Simulation summary

Compound  Symmetry  System  Method  Result
Zr2Ga3  Fdd2  -  r²SCAN  phonon-limited resistivity at room temperature along the most conductive direction (r2SCAN) 27.04 uOhm cm; ρ_max/ρ_min over crystal directions in r2SCAN 2.36; ρph(77 K) from Ziman's formula with r2SCAN 6.05 uOhm cm; r2SCAN phonon-limited TCR at room temperature 0.362 % per K; τ_Drude (300 K, r2SCAN) 11.3 fs; ħω_p (r²SCAN) 3.32 eV
IrSbS  P21/c  temperature: 300  Boltzmann equation in PET-MAD, on a structure that the potential relaxed and DFT didn't  orientationally averaged κph at room temperature from the BTE with MLIP force constants 27.95 W/m-K; highest principal lattice thermal conductivity at room temperature from the Peierls–Boltzmann equation with a machine-learned force field 29.49 W/m-K; lattice thermal conductivity along the least conductive direction at room temperature (BTE, machine-learned potential) 25.46 W/m-K; ratio of κL along the most conductive direction to that along the least conductive at room temperature (Boltzmann transport, ML interatomic potential) 1.16; average lattice thermal conductivity without isotope scattering at room temperature from the Boltzmann transport equation with a machine-learned interatomic potential 28.43 W/m-K; MLIP-predicted mean relative line width of the phonon modes at room temperature from the Peierls-Boltzmann equation 0.2 %
kotoite (magnesium orthoborate)  -  -  r²SCAN  ion-clamped dielectric constant 2.75; min ω_opt(Γ) 155 1/cm; maximum phonon frequency ω_max at Γ (with NAC) 1421 1/cm
PdBa2  P-3m1, #164  -  linear response in PBEsol  electron-phonon coupling strength 0.12
PaP2S6  R-3  -  r²SCAN  V/N 24.2 Å³ per atom
YNaFr2F6  Fm-3m, #225  -  HSE  ion-clamped dielectric constant 2.24; min ω_opt(Γ) 53 1/cm; maximum phonon frequency ω_max at Γ (with NAC) 450 1/cm
La2NiPd5  P4/mmm  -  r²SCAN  magnetization M 0.00 Bohr magnetons per atom
Ga2CaGeO6  P2_1/c, #14  -  DD-r²SCANH with spin-orbit coupling  computed band gap 5.98 eV
LaTlTe4  P4/n, #85  temperature: 300  Boltzmann equation in PET-MAD, on a structure that the potential relaxed and DFT didn't  orientationally averaged κph at room temperature from the BTE with MLIP force constants 0.48 W/m-K; highest principal lattice thermal conductivity at room temperature from the Peierls–Boltzmann equation with a machine-learned force field 0.60 W/m-K; lattice thermal conductivity along the least conductive direction at room temperature (BTE, machine-learned potential) 0.24 W/m-K; ratio of κL along the most conductive direction to that along the least conductive at room temperature (Boltzmann transport, ML interatomic potential) 2.55; average lattice thermal conductivity without isotope scattering at room temperature from the Boltzmann transport equation with a machine-learned interatomic potential 0.48 W/m-K; MLIP-predicted mean relative line width of the phonon modes at room temperature from the Peierls-Boltzmann equation 4.3 %
InOI  Pmmn  -  r²SCAN+rVV10  largest principal effective mass of holes 45.25 mₑ; splitting between the top two valence bands at the VBM 0.15 eV; smallest vertical gap to the next band up among states near the conduction band edge 2.07 eV; closest approach in energy of the top valence band to the next lower band around the VBM 0.00 eV; mean in-plane effective mass of electrons me* 0.24 mₑ
antiperovskite InNi3N  -  -  PBEsol with the coupling to phonons  electronic specific heat coefficient γ 5.11 mJ/(mol K²)
AlLaSi2  P-3m1, #164  -  GGA-PBEsol  phonon-limited resistivity along the most conductive direction at room temperature 18.44 uOhm cm; electrical resistivity anisotropy ratio (max/min) 6.74; 300 K nanowire resistivity for a square cross section 8 nm on a side 34.6 uOhm cm; phonon-limited mass resistivity at room temperature 109.2 μΩ cm g/cm³